We ran hybrid DFT (HSE06) on Si-site Ag in zinc blende SiC (3C polytype, charge -1, spin 1, about C3v symmetry, nucleus: Si with 4 C at 1.82 to 1.89 Å, 1.82 Å from the atom with the most spin, mean of 3 alike) (remark: the isotropic part lacks core polarization) and found that its ²⁹Si A-tensor principal component of least magnitude is 9.87 MHz, its ²⁹Si principal hyperfine coupling constant (intermediate in magnitude) is 9.91 MHz and its ²⁹Si principal hyperfine coupling constant of largest magnitude is 10.4 MHz.
We ran r²SCAN + T-matrix and Boltzmann transport on V_O in argutite (GeO2) (neutral defects, 1 × 10²⁰ cm⁻³, directionally averaged) (remark: this method missed its lab check; a lower structure may have been missed; this charge state may not be the stable one) and found that its reduction in lattice thermal conductivity at 300 K is 31 % and its additional thermal resistivity at 300 K is 8.3 m K/kW.
We ran DFT (LDA) on zirconium-doped wurtzite ZnO (2.08% of the cation sites) with 2.08% compensating cation vacancies (stress-free, Zn46ZrO48 SQS supercell, one configuration) (remark: not checked against measurements) and found that its √(C_33^D/ρ) is 6.30 km/s.
We ran BEEF-vdW on rev-vdW-DF2 geometries on an ordered monolayer of the amine C8H19N (R-NH2 → RNH2*, R = octyl) on clean Nb(110) single-crystal surface (5.21 × 10¹⁴ molecules/cm², 2 per cell) (remark: this kind of calculation missed its lab check; such changes were mostly too negative) and found that its work-function modification Δϕ due to the coating is -2.77 eV.
When an In atom (bonded to 3 C, and to O of the surface) of intact adsorbed InMe3 on hydroxylated MgO(111) substrate with 13.1 × 10¹⁴ bridging OH groups/cm² (areal coverage of 1.09 per square nanometer) is calculated with HSE06 ΔSCF on r²SCAN+rVV10 geometries (remark: not checked against measurements), the In 3d5/2 binding energy shift relative to In bonded to 3 C in gas-phase trimethylindium is -3.26 eV.
We ran hybrid DFT (HSE06) on Si-site C complexed with Si-site Al in β-Si3N4 (total magnetization (μB): 2 for q = +1, 1 for q = 0) (remark: the same atoms are lower as another defect) and found that its generalized coordinate change ΔQ, charge states +1/0 is 1.55 amu^½ Å and its maximum atomic displacement between charge states +1 and 0 is 0.29 Å.
When a H interstitial defect complexed with Hf-site Ta in monoclinic HfO2 (charge +1, spin 1/2, about C1 symmetry, nucleus: Hf with 7 O at 2.04 to 2.24 Å, 3.53 Å from the atom with the most spin) is calculated with hybrid DFT (HSE06) (remark: hardly checked against measurements for such a metal; this charge is never the stable one; the isotropic part lacks core polarization), the principal component of A(¹⁷⁷Hf) with the smallest absolute value is 13.1 MHz, the ¹⁷⁷Hf principal hyperfine coupling constant (middle by magnitude) is 14.1 MHz and the principal component of A(¹⁷⁷Hf) with the largest absolute value is 15.0 MHz.
We ran DFT (r2SCAN) on an O atom (bonded to 2 Ga and 2 Zn; 3.65 Å from the defect) at interstitial H (charge -1; as H on metal; nearest metals Ga at 1.6 Å, Ga at 2.7 Å, Zn at 2.8 Å, Zn at 3.0 Å and Ga at 3.0 Å) in amorphous Ga-Zn oxide (Ga:Zn = 2:1) (remark: not checked against measurements; a learned potential made the glass; usually not the lowest form at this charge; includes a lasting rearrangement of the glass; without the cell's charged background, about 0.2 eV higher per unit of positive charge; with the core hole its sign may differ) and found that its O 1s binding energy shift in the initial-state approximation, relative to the O mean in the pristine film is -0.08 eV and its initial-state O 1s core-level shift (CLS) from the same atom's binding energy in the pristine structure is -0.01 eV.
When a Pt interstitial defect in cristobalite-like GeSe2 in I-42d, no. 122 is calculated with DD-RSH-CAM (remark: a lower state may be missing; a further charge may be stable; this method missed its lab check), the highest thermodynamically stable charge state is 2 e.
We ran r²SCAN with HSE06 band edges on interstitial Pd in Zn2SnO4 in P4122 (with the pure elements as reservoirs) (remark: a lower state may be missing; not checked against measurements) and found that its defect formation energy E^f for a mid-gap Fermi level is 2.63 eV and its equilibrium charge state for a mid-gap Fermi level is 2 e.
We ran r²SCAN+rVV10 on Be and Sn co-doped wurtzite AlN (4.17% and 4.17% of cation sites, respectively) (unstressed, one Al44Be2Sn2N48 SQS, uniform polarity inversion across the flat-layer hexagonal state) (remark: this method missed its lab check; real films switch at far lower fields) and found that its forward-switching intrinsic E_c, from the steepest gradient of the energy–polarization path is 30.5 MV/cm and its E_c,int from the path's maximum slope, backward direction is 31.1 MV/cm.
When the band of the O-H stretch of hydrogen-bonded OH bonded to two Al and Zn (the higher in wavenumber of 2 such; one mode per cell) at the reacting site after the step O-SiMe3* + ZnEt2 → O-ZnEt* + SiMe3Et (earlier: SiMe3(NMe2) binds at O-H and loses NMe2 as HNMe2) on hydroxyl-terminated α-Al2O3(0001) (15.3 μ-OH/nm²) (A_cell = 1.4 nm²) is calculated with r²SCAN+rVV10 (remark: the product may have lower forms), the mean internuclear distance r of the bonds taking part in the stretch is 0.970 Å, the Cartesian spring constant between the bonded atoms along the internuclear axis is 44.2 eV/Å² and the length of the H···O hydrogen bond is 1.86 Å.
We ran DD-PBE0 on HSE06 geometries on Hf-site Y complexed with Hf-site W in ZrHfO4 in Pc, no. 7 (polar orthorhombic phase, Hf and Zr in alternate (001) planes, charge 0, spin 1/2, about C1 symmetry, nucleus: Zr with 7 O at 2.03 to 2.27 Å, 3.49 Å from the atom with the most spin) and found that its Voronoi spin population of the atom is 0.003 electrons.
We ran harmonic transition-state theory on rev-vdW-DF2 on the reaction CH2C(CH2)NC(CH2)N* → CH2C(CH2)N* + CH2CN* on Ni/Si-terminated NiSi(010) (axes b < a < c) (remark: this method missed its lab check on barriers; the barrier may be too low, as DFT didn't follow the whole path) and found that its log10 of the backward rate constant in site⁻¹ s⁻¹ at 300 °C and unit coverages is 4.4.
When TiI4* → TiI3* + I* on H-precovered, Al-terminated Al3Ti(110) (17.1 H/nm²) (lateral cell area: 1.4 nm²) is calculated with RPBE//rev-vdW-DF2 (remark: the surface itself rearranges; the layer rearranges into a higher form than its reference, and a lower one may exist; an adsorbed state may be short-lived; it may split as it lands; the search may have missed a lower arrangement of the layer; the reactant is unbound in this method, so this means little; the top lies below the separated reactants or products), the E_TS − E_IS, with the adsorbed reactant as initial state is -0.31 eV.
We ran HSE06-D3(BJ)//r²SCAN+rVV10 on the etch step (*Ge)2(*GeH)Ge(CH3) + HF(g) → (*Ge)2GeF(CH3) + *GeH2 (HF breaking the Ge-Ge dimer bond) on Ge(100)-2×1 with the dangling bond of every dimer atom saturated by one H (1.28 nm² slab model) (remark: r2SCAN+rVV10 missed its lab check on barriers) and found that its activation energy E_a with respect to the adsorbed reactant state is 1.48 eV, its energy of the transition state with respect to the infinitely separated reactants is 1.31 eV and its backward barrier is 1.56 eV.
When Rh interstitial in a-Ta2O5 (in the +2 charge state, mean over the most stable site of each cell) is calculated with DFT (r2SCAN) (remark: this method missed its lab check; a learned potential made the glass), the nearest-neighbor distance of Rh is 1.97 Å.
We ran DD-PBE0 on HSE06 geometries on Ga-site Zn complexed with Ga-site Fe in monoclinic Ga2O3 (charge +2, spin 3, on the Ga site with 4 O at a mean 1.84 Å and the Ga site with 6 O at a mean 2.00 Å, about C1 symmetry, nucleus: Zn with 4 O at 1.89 to 2.00 Å, part of the defect, 3.3 Å from the atom with the most spin) (remark: the ground state is unsure; the isotropic part lacks core polarization) and found that its a_iso(⁶⁷Zn) is -1.98 MHz and its axial component (A∥ − A_iso)/2 of the ⁶⁷Zn hyperfine tensor is 0.33 MHz.
When a free-standing (112) slab, 0.68 nm thick, of NbAs in I41md, no. 109 ([1-10] transport at 300 K, asymmetrically terminated film of 6 atomic planes, Nb-terminated top side decorated with ordered N adatoms at an areal density of 3.2 nm⁻², using atomic-sphere projection weights) is calculated with DFT (r2SCAN) (remark: magnetic here, unlike the bulk, perhaps spuriously; functionals differ widely on its moments; very sensitive to the Fermi level), the relative contribution of adsorbed nitrogen to the ballistic conductance is 1.7 %, the fraction of the ballistic conductance carried by layer 1 from the top (Nb) is 26.1 %, the fraction of the ballistic conductance carried by layer 2 from the top (As) is 4.0 %, the fraction of the ballistic conductance carried by layer 3 from the top (Nb) is 25.7 %, the fraction of the ballistic conductance carried by layer 4 from the top (As) is 2.8 % and the fraction of the ballistic conductance carried by layer 5 from the top (Nb) is 35.6 %.
When an ordered monolayer of the thiol C6H5F9S (R-SH → RS* + H*, R = 1H,1H,2H,2H-perfluorohexyl, H* on a surface anion) on pristine (110) surface of rutile SnO2 is calculated with BEEF-vdW on rev-vdW-DF2 geometries (remark: this kind of calculation missed its lab check; sensitive to the slab's thickness), the SAM packing density with the lowest energy per adsorbate (1.86 vs 2.33 vs 3.11) is 2.33 molecules/nm².
When the first intermediate in the aqueous oxidation of the Ga-P bond of Ga(OH)2(H2O)-PH2 (a cluster model of GaP) by H2O2 (no further explicit waters, etchant at 1 mol/L, multistep oxidation; at this point: with the bond whole and a new group other than water on the metal) is calculated with ωB97M-V/SMD//B3LYP-D4, the Ga-P WBO (bond to leaving group) is 0.96, the net atomic charge of the gallium centre from intrinsic atomic orbitals is 1.10 e and the IAO charge on the leaving P is -0.21 e.
When a Zn atom (neighbours O at 1.89, 1.95 and 2.02 Å; H at 1.71 Å; nearest metal Zn at 2.86 Å; 1.71 Å from the defect) at interstitial H (charge -1; as H on metal; nearest metals Zn at 1.7 Å, Zn at 1.8 Å, Zn at 1.9 Å, Zn at 2.4 Å and Ga at 3.1 Å) in amorphous In-Ga-Zn oxide (In:Ga:Zn = 1:3:6) is calculated with r²SCAN ΔSCF (remark: not checked against measurements; a learned potential made the glass; usually not the lowest form at this charge; includes a lasting rearrangement of the glass; without the cell's charged background, about 0.2 eV higher per unit of positive charge), the E_B(Zn 2p) − ⟨E_B(Zn 2p, defect-free film)⟩ is 0.22 eV.
When O on As's site next to a vacancy of As in zinc-blende GaAs in F-43m (net spin 1 μB at charge +1 and 0 μB at charge 0, in a metastable form at charge +1) is calculated with hybrid DFT (HSE06) (remark: one charge is never the lowest (negative U); from an extrapolated curve; such values missed their lab check), the lattice relaxation energy in charge state +1, starting from the relaxed structure of charge state 0 is 0.41 eV.
We ran PBE0-D3(BJ)//ωB97X-D3(BJ) on the gas-phase dissociative ionization e⁻ + LaCl2(OtBu) → LaCl(OtBu)⁺ + Cl + 2 e⁻ (remark: not checked against measurements) and found that its thermodynamic threshold energy at 0 K is 10.42 eV.